DFT results

DFT-r2SCAN predicts that a (100) slab of orthorhombic LaNiC2 (Amm2) (without spin polarization) has a work function of 2.47 eV.